{"compound": "C6H6N9Na3O3", "space_group": "P-62c", "method": "r²SCAN+rVV10", "hole eff. mass (c direction) [mₑ]": 4.8}
{"compound": "F6 Mg1 Mn1 V1", "space_group": "P42nm", "method": "r²SCAN+U", "valence-band hole effective mass within the ab plane [mₑ]": 48}
{"compound": "HgCdGeSe4", "space_group": "I-4", "method": "r²SCAN+rVV10", "valence-band hole effective mass within the ab plane [mₑ]": 0.64, "hole eff. mass (c direction) [mₑ]": 0.73}
{"compound": "C30H22N2", "space_group": "P-1", "method": "r²SCAN+rVV10", "valence-band hole effective mass at an angle of 6° to a [mₑ]": 0.96, "effective mass of holes at 2° to the b-axis [mₑ]": 9.2}
{"compound": "C4H10O6Zn", "space_group": "C2/c", "method": "r²SCAN+rVV10", "hole effective mass along b [mₑ]": 5.1, "hole eff. mass (c direction) [mₑ]": 8.9}
{"compound": "At1 Cl4 Rb1", "space_group": "I4/mcm", "method": "r²SCAN+rVV10", "valence-band hole effective mass within the ab plane [mₑ]": 48, "hole eff. mass (c direction) [mₑ]": 20}
{"compound": "Fr2KZrOF5", "space_group": "I4mm", "method": "DFT-r2SCAN", "valence-band hole effective mass within the ab plane [mₑ]": 2.5}
{"compound": "Mg2 O4 Pd1", "space_group": "Imma", "method": "DFT-r2SCAN", "m_h* (∥ a) [mₑ]": 1.1, "hole eff. mass (c direction) [mₑ]": 1.7, "hole effective mass along b [mₑ]": 8.8}
{"compound": "KLi6TaO6", "space_group": "R-3m", "method": "DFT-r2SCAN", "valence-band hole effective mass within the ab plane [mₑ]": 1.5, "hole eff. mass (c direction) [mₑ]": 4.5}
{"compound": "Cl6 Na1 Pb1 V1", "space_group": "P312", "method": "r²SCAN+U+rVV10", "valence-band hole effective mass within the ab plane [mₑ]": 8.4, "hole eff. mass (c direction) [mₑ]": 19}
{"compound": "Cs3 Er2 Pr1 Te6", "space_group": "C2/m", "method": "r²SCAN+rVV10", "m_h* (∥ a) [mₑ]": 0.38, "hole effective mass along b [mₑ]": 0.39, "m_h* (⊥ ab plane) [mₑ]": 2.7}
{"compound": "Au1 Hg1 I6 Rb2", "space_group": "C2/m", "method": "r²SCAN+rVV10", "valence-band hole effective mass at an angle of 3° to c [mₑ]": 1.2, "hole effective mass along b [mₑ]": 5.5, "m_h at 3° to the (100) plane normal [mₑ]": 8.5}
{"compound": "As1 O1 Sb1 Sr4", "space_group": "I4mm", "method": "r²SCAN+rVV10", "valence-band hole effective mass within the ab plane [mₑ]": 0.35, "hole eff. mass (c direction) [mₑ]": 11}
{"compound": "Bi1 O2 Rb1", "space_group": "C2/c", "method": "DFT-r2SCAN", "valence-band hole effective mass at an angle of 19° to c [mₑ]": 0.90, "hole effective mass along b [mₑ]": 3.1, "m_h at 19° to the (100) plane normal [mₑ]": 6.8}
{"compound": "Ba6 Mn5 O1 S15", "space_group": "C2221", "method": "DFT-r2SCAN", "m_h* (∥ a) [mₑ]": 0.63, "hole eff. mass (c direction) [mₑ]": 3.0, "hole effective mass along b [mₑ]": 22}
{"compound": "aragonite-type PrBO3", "method": "DFT-r2SCAN", "hole effective mass along b [mₑ]": 0.81, "hole eff. mass (c direction) [mₑ]": 1.0, "m_h* (∥ a) [mₑ]": 20}
{"compound": "Mg1 P4 Si2 Sr1", "space_group": "I-4", "method": "DFT-r2SCAN", "valence-band hole effective mass within the ab plane [mₑ]": 1.4, "hole eff. mass (c direction) [mₑ]": 0.46}
{"compound": "Cd1 S1", "space_group": "R3m", "experiment": "Cd1 S1 (phase not stated): hole mass = 0.7 m_e (in the basal plane, 4.2 K); Cd1 S1 (wurtzite, P63mc): hole mass = 0.81 m_e (along c, B valence band)", "method": "r²SCAN+rVV10", "valence-band hole effective mass within the ab plane [mₑ]": 1.1, "hole eff. mass (c direction) [mₑ]": 1.3}
{"compound": "CaFe2(HPO4)(PO4)2", "space_group": "P21/c", "method": "r²SCAN+U", "effective mass of holes at an angle of 6° to [10−1] [mₑ]": 3.2, "effective mass of holes at an angle of 20° to [101] [mₑ]": 12}
{"compound": "Ag1 F6 Mg1 Y1", "space_group": "P42nm", "method": "DFT-r2SCAN", "valence-band hole effective mass within the ab plane [mₑ]": 3.3}
{"compound": "rhombohedral Sb2Te3", "space_group": "R-3m", "experiment": "hole mass = 0.049 m_e (in the basal plane, upper valence band, cyclotron mass, B parallel to c), hole mass = 0.59 m_e (single crystal, along c, p-type, one type of hole, reflectivity)", "method": "r²SCAN+rVV10", "valence-band hole effective mass within the ab plane [mₑ]": 0.091, "hole eff. mass (c direction) [mₑ]": 0.24}
{"compound": "Al2 S6 Si1 Sr1", "space_group": "C2/c", "method": "r²SCAN+rVV10", "m_h at 6° to the (100) plane normal [mₑ]": 0.70, "hole effective mass along b [mₑ]": 0.93, "valence-band hole effective mass at an angle of 6° to c [mₑ]": 4.4}
{"compound": "Cu2 Ge1 S3", "space_group": "Fdd2", "method": "DFT-r2SCAN", "hole eff. mass (c direction) [mₑ]": 0.60, "m_h* (∥ a) [mₑ]": 0.79, "hole effective mass along b [mₑ]": 1.1}
{"compound": "As4 Pt4 Ti3", "space_group": "I-42m", "method": "DFT-r2SCAN", "valence-band hole effective mass within the ab plane [mₑ]": 0.92, "hole eff. mass (c direction) [mₑ]": 0.99}